Simulation summary

## C (space group Fd-3m), +3% biaxial strain in the (110) plane, other dimensions held
r2SCAN results
mean distance to the closest neighbouring atom: 1.557 angstrom
distance from carbon to the closest atom in its first coordination shell: 1.557 angstrom
maximum first-shell bond length around carbon: 1.588 angstrom

## Ag2HgSnS4 (space group I-42m), +1% uniaxial strain along [001], other dimensions held
r2SCAN results
mean distance to the closest neighbouring atom: 2.482 angstrom
distance from silver to the closest atom in its first coordination shell: 2.557 angstrom
maximum first-shell bond length around silver: 2.557 angstrom

## BaAg2SiS4 (space group I222), on the lattice of BaAg2SiSe4
r2SCAN results
mean distance to the closest neighbouring atom: 2.411 angstrom
avg. NN distance at the S site (3 neighbors): 2.600 angstrom

## Mg2GeZnO4 (space group Pmm2), on the lattice of Mg2SnZnO4
r2SCAN results
mean distance to the closest neighbouring atom: 2.052 angstrom
avg. NN distance at the Ge site (4 neighbors): 2.147 angstrom

## GeP (space group R3m), on the lattice of SiP
r²SCAN+D3(BJ) results
mean distance to the closest neighbouring atom: 2.294 angstrom
avg. NN distance at the Ge site (4 neighbors): 2.332 angstrom

## Ga3AlAs2Bi2 (space group Pmm2), on the lattice of Ga3AlAs2Sb2
r2SCAN results
mean distance to the closest neighbouring atom: 2.517 angstrom
avg. NN distance at the Bi site (4 neighbors): 2.649 angstrom

## Pt2Cu (space group C2/c), on the lattice of Al2Cu
r2SCAN results
mean distance to the closest neighbouring atom: 2.682 angstrom
avg. NN distance at the Pt site (12 neighbors): 2.723 angstrom

## SrIr2As2 (space group I4/mmm), on the lattice of SrNi2As2
r2SCAN results
mean distance to the closest neighbouring atom: 2.593 angstrom
avg. NN distance at the Ir site (4 neighbors): 2.440 angstrom

## Mg2Si2P3Sb (space group C2), on the lattice of Mg2Si2P3As
r2SCAN results
mean distance to the closest neighbouring atom: 2.321 angstrom
avg. NN distance at the Sb site (4 neighbors): 2.608 angstrom

## Zn2SnGeP4 (space group I-4), +1.2% shear strain between [100] and [001]
r2SCAN results
mean distance to the closest neighbouring atom: 2.370 angstrom
distance from phosphorus to the closest atom in its first coordination shell: 2.339 angstrom
maximum first-shell bond length around phosphorus: 2.513 angstrom

## SnPbSi (space group P-3m1), on the lattice of SnGeSi
r2SCAN results
mean distance to the closest neighbouring atom: 2.512 angstrom
avg. NN distance at the Pb site (4 neighbors): 2.638 angstrom

## VNi5 (space group F-43m), on the lattice of ZrNi5
r2SCAN results
mean distance to the closest neighbouring atom: 2.483 angstrom
avg. NN distance at the V site (16 neighbors): 2.787 angstrom

## Na2K3Br5 (space group C2/m), on the lattice of Na2Tl3Br5
r2SCAN results
mean distance to the closest neighbouring atom: 3.115 angstrom
avg. NN distance at the K site (6 neighbors): 3.272 angstrom

## Cd2Hg5Te7 (space group R3m), on the lattice of Mg2Hg5Te7
r2SCAN results
mean distance to the closest neighbouring atom: 2.831 angstrom
avg. NN distance at the Cd site (4 neighbors): 2.830 angstrom

## Sb3GaN2As2 (space group Amm2), on the lattice of In3GaN2As2
r2SCAN results
mean distance to the closest neighbouring atom: 2.236 angstrom
avg. NN distance at the Sb site (2 neighbors): 2.187 angstrom

## 3R-NbS2 (space group R3m), +3% shear strain between [11-20] and [0001]
r²SCAN+D3(BJ) results
mean distance to the closest neighbouring atom: 2.469 angstrom
distance from niobium to the closest atom in its first coordination shell: 2.467 angstrom
maximum first-shell bond length around niobium: 2.477 angstrom

## Ta3MoSnP3 (space group Amm2), on the lattice of Ta3MoAsP3
r2SCAN results
mean distance to the closest neighbouring atom: 2.495 angstrom
avg. NN distance at the Sn site (6 neighbors): 2.670 angstrom

## ordered In0.6Al0.4As (space group R3m), on the lattice of In3Al2P5
r2SCAN results
mean distance to the closest neighbouring atom: 2.457 angstrom
avg. NN distance at the As site (4 neighbors): 2.486 angstrom

## AlB2As2Sb (space group Imm2), on the lattice of GaB2As2Sb
r2SCAN results
mean distance to the closest neighbouring atom: 2.176 angstrom
avg. NN distance at the Al site (4 neighbors): 2.498 angstrom

## roquesite (CuInS2), -3% biaxial strain in the (100) plane, other dimensions held
r2SCAN results
mean distance to the closest neighbouring atom: 2.304 angstrom
distance from sulfur to the closest atom in its first coordination shell: 2.255 angstrom
maximum first-shell bond length around sulfur: 2.452 angstrom

## Zr2HfC2N (space group P-3m1), on the lattice of Zr2NbC2N
r2SCAN results
mean distance to the closest neighbouring atom: 2.284 angstrom
avg. NN distance at the Hf site (6 neighbors): 2.305 angstrom

## ZnGeO3 ilmenite, +3% biaxial strain in the (11-20) plane, other dimensions held
r2SCAN results
mean distance to the closest neighbouring atom: 1.917 angstrom
distance from oxygen to the closest atom in its first coordination shell: 1.882 angstrom
maximum first-shell bond length around oxygen: 2.029 angstrom

## Ag2SnPbBr6 (space group Cm), +2% biaxial strain in the (001) plane, other dimensions held
r2SCAN results
mean distance to the closest neighbouring atom: 2.743 angstrom
distance from bromine to the closest atom in its first coordination shell: 2.650 angstrom
maximum first-shell bond length around bromine: 3.515 angstrom

## GaAlWO6 (space group P-31c), on the lattice of InAlWO6
r2SCAN results
mean distance to the closest neighbouring atom: 1.959 angstrom
avg. NN distance at the Ga site (6 neighbors): 2.120 angstrom